Simulation summary

PBEsol run on cubic SnCoMn2 [F-43m], chromium at the manganese position (next to 4 Mn and 4 Sn), substituted fraction x = 1/16 (remark: doubtful) finished: substitutional energy = -0.1 eV
SevenNet-l3i5 (machine-learned potential) run on Cs2IrClBr5 [I4mm], neutral Cs vacancy, 36-atom cell, from the pure elements finished: formation energy E_f = 4.0 eV
vdW-DF3-opt2 run on orthorhombic Nb2ScB4 (0 1 0) surface [Immm], 8.4 Å slab (remark: doubtful: it includes the strain energy of another functional's geometry) finished: surface energy = 4.0 J/m2
evGW0@PBEsol run on cubic ZrBa6O8 [Fm-3m] finished: computed energy gap = 4.2 eV
r2SCAN+rVV10 run on Co2V2O7 [C2/m], (010) surface, 8.5 Å film finished: electron affinity (EA) = 4.9 eV
LDA run on orthorhombic ordered Cd0.5Hg0.5S0.5Te0.5 [I212121], neutral mercury-site vacancy, relative to the pure elements, supercell of 32 atoms (remark: doubtful: it includes the strain energy of another functional's geometry) finished: formation energy E_f = 2.3 eV
r2SCAN+SOC run on hexagonal TiCuGe [P63mc], neutral copper-on-germanium antisite defect, 36 atoms per supercell finished: density of states within about 0.4 eV of the Fermi energy = 0.468 states/eV per atom
r²SCAN run on monoclinic Mg6SeSTe4 [Cm] finished: electron band mass = 0.22 m_e
HSE06 run on Nb2CuSi2 [Immm], (100) surface, 3.7 Å film finished: density of states within about 0.2 eV of the Fermi energy = 0.745 states/eV per atom
PBEsol run on tetragonal AlPt5Si [P4/mmm], neutral platinum-on-aluminum antisite defect, 28 atoms per supercell finished: density of states within about 0.4 eV of the Fermi energy = 0.579 states/eV per atom
HSE06 run on hexagonal Ti4GeC2P [P-6m2] finished: density of states within about 0.4 eV of the Fermi energy = 0.301 states/eV per atom
PBEsol run on In2SnO5 [Cmcm] finished: atomic volume = 14 Å³/atom
r²SCAN run on hexagonal CdMn3Ge2 [P6/mmm] finished: bulk modulus = 72 GPa
SevenNet-0 (machine-learned potential) run on orthorhombic Al2CaSe4 [Cccm], indium at the aluminum position, substituted fraction x = 1/12 finished: substitutional energy = 1.1 eV
PET-OMat-S (machine-learned potential) run on tetragonal WZr4Ge3 [I4/mcm] finished: atomic volume = 19 Å³/atom
HSE06 run on Hg3Zn2Se5 [Cm], neutral Hg-on-Se antisite (site 4 of 5), 30-atom cell finished: computed widest band gap in the vicinity of the Fermi level = 0.349 eV, computed energy gap between occupied and unoccupied states = 0.342 eV